With B3LYP-D4/C-PCM, we obtain for TS1 for cleavage of the Si–N bond of Si(NH₂)₂F–NHSiH₃ (silicon nitride cluster model) by aqueous H₃PO₄ (no further explicit waters, etchant at 1 mol/L, associative path; at this point: Si-O forms) a length of the Si–N bond to the leaving group of 1.686 angstrom, an absolute value of the imaginary frequency of 73 cm⁻¹, an incipient Si–O bond length of 2.870 angstrom and an angle between the forming bond and the leaving-group bond of 77 degrees.
Calculations on the second intermediate in the aqueous cleavage of the Si-N bond of Si(NH2)3-N(SiH3)2 (a cluster model of silicon nitride) by NH2OH (by its O) (3 further explicit waters, etchant at 1 mol/L, associative path; at this point: adduct) with B3LYP-D4/C-PCM yield a length of the Si–N bond to the leaving group of 1.766 angstrom, a silicon–oxygen distance in the new bond of 1.689 angstrom and an angle between the newly formed bond and the leaving-group bond of 113 degrees.
Calculations on the intermediate in the aqueous cleavage of the Si-N bond of Si(OH)3-NHBH2 (a cluster model of SiBN) by acid hydrolysis with H3O⁺ (3 further explicit waters, etchant at 1 mol/L, associative path; at this point: adduct) with B3LYP-D4/C-PCM yield a length of the Si–N bond to the leaving group of 1.987 angstrom.
With B3LYP-D4/C-PCM, we obtain for the second transition state in the aqueous cleavage of the Si-N bond of Si(NH2)3-NHSiH3 (a cluster model of silicon nitride) by HF with acetic acid (3 further explicit waters, etchant at 1 mol/L, its parts already together, associative path; at this point: H transfer) a length of the Si–N bond to the leaving group of 1.819 angstrom and an absolute value of the imaginary frequency of 1025 cm⁻¹.
Calculations on the first intermediate (INT1) of H₂SO₄-promoted hydrolytic Si–N scission in the SiN_x model cluster Si(NHSiH₃)₂F-NHSiH₃ in water (3 further explicit waters, etchant at 1 mol/L, its parts already together, associative path; at this point: adduct) with B3LYP-D4/C-PCM yield a length of the Si–N bond to the leaving group of 1.874 angstrom, a silicon–oxygen distance in the new bond of 1.849 angstrom and an angle between the newly formed bond and the leaving-group bond of 87 degrees.
Calculations on the third transition state in the aqueous cleavage of the Si-N bond of Si(NHSiH3)2F-NHSiH3 (a cluster model of silicon nitride) by NH2O⁻ (3 further explicit waters, etchant at 1 mol/L, associative path; at this point: Si-N breaks) with B3LYP-D4/C-PCM yield a length of the Si–N bond to the leaving group of 2.667 angstrom and an absolute value of the imaginary frequency of 84 cm⁻¹.
With B3LYP-D4/C-PCM, we obtain for the second transition state in the aqueous cleavage of the Si-N bond of Si(OH)3-N(SiH3)2 (a cluster model of silicon nitride) by water (3 further explicit waters, in pure water, associative path; at this point: H transfer) a length of the Si–N bond to the leaving group of 1.845 angstrom and an absolute value of the imaginary frequency of 1006 cm⁻¹.
Calculations on the second transition state in the aqueous cleavage of the Si-N bond of Si(NHSiH3)2(OH)-NHSiH3 (a cluster model of silicon nitride) by H3PO4 with H3O⁺ (3 further explicit waters, etchant at 1 mol/L, its parts already together, associative path; at this point: H transfer) with B3LYP-D4/C-PCM yield a length of the Si–N bond to the leaving group of 2.001 angstrom and an absolute value of the imaginary frequency of 893 cm⁻¹.
With B3LYP-D4/C-PCM, we obtain for the second transition state in the aqueous cleavage of the Si-N bond of SiF-NH at a corner of the cage Si4(NH)6, whose other corners bear H (a cluster model of silicon nitride) by water (3 further explicit waters, in pure water, associative path; at this point: Si-N breaks) a length of the Si–N bond to the leaving group of 2.476 angstrom and an absolute value of the imaginary frequency of 141 cm⁻¹.
With B3LYP-D4/C-PCM, we obtain for the third transition state in the aqueous cleavage of the Si-N bond of Si(NH2)2F-NHSiH3 (a cluster model of silicon nitride) by HF with H3PO4 (3 further explicit waters, etchant at 1 mol/L, its parts already together, associative path; at this point: Si-O forms) a length of the Si–N bond to the leaving group of 1.718 angstrom, an absolute value of the imaginary frequency of 77 cm⁻¹, an incipient Si–O bond length of 2.662 angstrom and an angle between the forming bond and the leaving-group bond of 177 degrees.
Calculations on the third intermediate in the aqueous cleavage of the Si-N bond of Si(NHSiH3)3-NH2 (a cluster model of silicon nitride) by NH2O⁻ (3 further explicit waters, etchant at 1 mol/L, associative path; at this point: adduct) with B3LYP-D4/C-PCM yield a length of the Si–N bond to the leaving group of 2.111 angstrom.
With B3LYP-D4/C-PCM, we obtain for the second intermediate in the aqueous cleavage of the Si-N bond of Si(NH2)2(OH)-NHSiH3 (a cluster model of silicon nitride) by acid hydrolysis with H3O⁺ (no further explicit waters, etchant at 1 mol/L, associative path; at this point: adduct) a length of the Si–N bond to the leaving group of 1.965 angstrom.
With B3LYP-D4/C-PCM, we obtain for the first transition state in the aqueous cleavage of the Si-N bond of Si(OH)3-NH2 (a cluster model of silicon nitride) by water (3 further explicit waters, in pure water, associative path; at this point: Si-O forms and 2 H transfers) a length of the Si–N bond to the leaving group of 1.908 angstrom, an absolute value of the imaginary frequency of 825 cm⁻¹, an incipient Si–O bond length of 2.165 angstrom and an angle between the forming bond and the leaving-group bond of 174 degrees.
Calculations on the first transition state for H₃PO₄-assisted hydrolysis of the Si–N bond in Si(OH)₃-NHCH₃ (SiCN cluster model) in aqueous solution (3 further explicit waters, etchant at 1 mol/L, associative path; at this point: Si-O forms) with B3LYP-D4/C-PCM yield a length of the Si–N bond to the leaving group of 1.881 angstrom, an absolute value of the imaginary frequency of 151 cm⁻¹, an incipient Si–O bond length of 2.348 angstrom and an angle between the forming bond and the leaving-group bond of 174 degrees.
Calculations on the seventh transition state in the aqueous cleavage of the Si-N bond of Si(NH2)3-NHSi(OH)3 (a cluster model of silicon nitride) by HF with H3O⁺ (3 further explicit waters, etchant at 1 mol/L, its parts already together, associative path; at this point: H transfer) with B3LYP-D4/C-PCM yield a length of the Si–N bond to the leaving group of 1.991 angstrom and an absolute value of the imaginary frequency of 437 cm⁻¹.
Calculations on the fourth transition state in the aqueous cleavage of the Si-N bond of Si(NH2)3-NHSi(OH)3 (a cluster model of silicon nitride) by HF2⁻ (3 further explicit waters, etchant at 1 mol/L, associative path; at this point: Si-N breaks) with B3LYP-D4/C-PCM yield a length of the Si–N bond to the leaving group of 2.501 angstrom and an absolute value of the imaginary frequency of 112 cm⁻¹.
With B3LYP-D4/C-PCM, we obtain for the third transition state in the aqueous cleavage of the Si-N bond of Si(SiH3)(NH2)2-NHSiH3 (a cluster model of silicon-rich nitride) by HF with H3O⁺ (3 further explicit waters, etchant at 1 mol/L, its parts already together, associative path; at this point: H transfer) a length of the Si–N bond to the leaving group of 1.826 angstrom and an absolute value of the imaginary frequency of 532 cm⁻¹.
Calculations on the second transition state in the aqueous cleavage of the Si-N bond of Si(NH2)3-NHSiH3 (a cluster model of silicon nitride) by NH3 (3 further explicit waters, etchant at 1 mol/L, associative path; at this point: H transfer) with B3LYP-D4/C-PCM yield a length of the Si–N bond to the leaving group of 1.917 angstrom and an absolute value of the imaginary frequency of 781 cm⁻¹.
Calculations on transition state 2 of the SiF₃-NHSiH₃ + HF₂⁻ reaction in water (Si-N cleavage, silicon nitride cluster model) (no further explicit waters, etchant at 1 mol/L, associative path; at this point: Si-F forms and H transfer) with B3LYP-D4/C-PCM yield a length of the Si–N bond to the leaving group of 1.854 angstrom, an absolute value of the imaginary frequency of 160 cm⁻¹, an incipient Si–F bond length of 2.677 angstrom and an angle between the forming bond and the leaving-group bond of 62 degrees.
With B3LYP-D4/C-PCM, we obtain for the third intermediate in the aqueous cleavage of the Si-N bond of SiF3-NHSiH3 (a cluster model of silicon nitride) by HF2⁻ with NH4⁺ (3 further explicit waters, etchant at 1 mol/L, its parts already together, associative path; at this point: adduct) a length of the Si–N bond to the leaving group of 1.963 angstrom.
Calculations on the transition state of the gas-phase reaction Si(CH3)3(NHSi(CH3)3) + Si(OH)(CH3)(OSiH3)2 → Si(CH3)(OSiH3)2(OSi(CH3)3) + Si(CH3)3(NH2) (singlet path; second reactant: a molecular model of a silanol beside a methyl; surface modeled: a low-k organosilicate) with ωB97X-D3(BJ) yield a r(Si–N) for the bond being broken of 1.89 angstrom, a Mayer bond order of the scissile silicon–nitrogen bond of 0.78, a r(H–O) for the bond being broken of 1.67 angstrom, a Mayer bond order of the scissile hydrogen–oxygen bond of 0.13, a d(Si–O) of the forming bond of 2.29 angstrom and a Mayer's bond order for the nascent silicon-oxygen bond of 0.32.
Calculations on the entrance-channel complex of the gas-phase SiH₃N(CH₃)₂ + HCl → SiH₃Cl + HN(CH₃)₂ protolysis (singlet) with ωB97X-D3(BJ) yield a r(Si–N) of the scissile bond of 1.75 angstrom, a Si-N MBO (bond broken on reaction) of 0.99, a r(H–Cl) of the scissile bond of 1.35 angstrom, a H-Cl MBO (bond broken on reaction) of 0.85, a Si–Cl separation for the bond created by the reaction of 3.91 angstrom and a Si-Cl Mayer bond order (bond formed by the reaction) of 0.02.
With B3LYP-D4/C-PCM, we obtain for the first transition state for H₃PO₄-assisted hydrolysis of the Si–N bond in Si(OH)₃-N(CH₃)₂ (SiCN cluster model) in aqueous solution (3 further explicit waters, etchant at 1 mol/L, associative path; at this point: Si-O forms) a length of the Si–N bond to the leaving group of 1.892 angstrom, an absolute value of the imaginary frequency of 154 cm⁻¹, an incipient Si–O bond length of 2.297 angstrom and an angle between the forming bond and the leaving-group bond of 177 degrees.
Calculations on the third intermediate in the aqueous cleavage of the Si-N bond of SiF3-N(SiH3)2 (a cluster model of silicon nitride) by HF with acetic acid (3 further explicit waters, etchant at 1 mol/L, its parts already together, associative path; at this point: adduct) with B3LYP-D4/C-PCM yield a length of the Si–N bond to the leaving group of 2.017 angstrom, a silicon–oxygen distance in the new bond of 1.846 angstrom and an angle between the newly formed bond and the leaving-group bond of 89 degrees.
Calculations on the first transition state in the aqueous cleavage of the Si-N bond of Si(NH2)3-N(SiH3)2 (a cluster model of silicon nitride) by H2F3⁻ (3 further explicit waters, etchant at 1 mol/L, associative path; at this point: Si-F forms) with B3LYP-D4/C-PCM yield a length of the Si–N bond to the leaving group of 1.724 angstrom, an absolute value of the imaginary frequency of 102 cm⁻¹, an incipient Si–F bond length of 2.396 angstrom and an angle between the forming bond and the leaving-group bond of 79 degrees.
With B3LYP-D4/C-PCM, we obtain for SiH(OH)₂-NHSiH₃(aq) (before any attack on the bond shown by the dash) a length of the Si–N bond to the leaving group of 1.708 angstrom.
With B3LYP-D4/C-PCM, we obtain for the third intermediate in the aqueous cleavage of the Si-N bond of SiH2(NH2)-NHSiH3 (a cluster model of hydrogen-rich nitride or polysilazane) by HF2⁻ (3 further explicit waters, etchant at 1 mol/L, associative path; at this point: adduct) a length of the Si–N bond to the leaving group of 2.051 angstrom.
With B3LYP-D4/C-PCM, we obtain for the first transition state of the Si-N bond-breaking wet-etch reaction of Si(OH)₃-NHSiF₃ (SiN_x cluster model) with aqueous OH⁻ (3 further explicit waters, etchant at 1 mol/L, associative path; at this point: Si-O forms and H transfer) a length of the Si–N bond to the leaving group of 1.762 angstrom, an absolute value of the imaginary frequency of 181 cm⁻¹, an incipient Si–O bond length of 2.412 angstrom and an angle between the forming bond and the leaving-group bond of 174 degrees.
With B3LYP-D4/C-PCM, we obtain for the third TS in the Si-N bond-breaking reaction between HF₂⁻(aq) and the SiCN model cluster Si(NH₂)₃-N(CH₃)SiH₃ (3 further explicit waters, etchant at 1 mol/L, associative path; at this point: H transfer) a length of the Si–N bond to the leaving group of 2.057 angstrom and an absolute value of the imaginary frequency of 673 cm⁻¹.
Calculations on the first transition state in the aqueous cleavage of the Si-N bond of Si(NH2)2(OH)-NH2 (a cluster model of silicon nitride) by F⁻ (3 further explicit waters, etchant at 1 mol/L, associative path; at this point: Si-F forms) with B3LYP-D4/C-PCM yield a length of the Si–N bond to the leaving group of 1.750 angstrom, an absolute value of the imaginary frequency of 170 cm⁻¹, an incipient Si–F bond length of 2.284 angstrom and an angle between the forming bond and the leaving-group bond of 80 degrees.
With ωB97X-D3(BJ), we obtain for the gas-phase proton-transfer reaction SiHCl₃ + N₂H₄ → SiCl₃NHNH₂ + H₂ a length of the new silicon–nitrogen bond in the first reaction product of 1.68 angstrom, a Mayer bond order of the new Si-N bond in the first product of 1.37, a Hirshfeld charge of Si in the first product of 0.37 e, a length of the new H-H bond in the second product of 0.76 angstrom and a Mayer bond order (MBO) of the H–H bond formed in the second product of 1.00.
With B3LYP-D4/C-PCM, we obtain for the first intermediate in the aqueous cleavage of the Si-N bond of Si(NH2)3-N(SiH3)2 (a cluster model of silicon nitride) by HF with H3O⁺ (3 further explicit waters, etchant at 1 mol/L, its parts already together, associative path; at this point: adduct) a length of the Si–N bond to the leaving group of 1.731 angstrom, a silicon–oxygen distance in the new bond of 1.868 angstrom and an angle between the newly formed bond and the leaving-group bond of 94 degrees.